Simulation summary

## hexagonal La2O3 (space group P-3m1, No. 164), point defect O_i, charge -1, spin 1/2, about C2h symmetry, nucleus: La with 7 O at 2.27 to 2.80 Å, 4.89 Å from the atom with the most spin, mean of 4 alike
HSE06 hybrid DFT results
remark: this charge is never the stable one; the isotropic part lacks core polarization
isotropic ¹³⁹La hyperfine coupling a: 2.40 MHz
axial ¹³⁹La hyperfine coupling b (A∥ = a + 2b): 0.59 MHz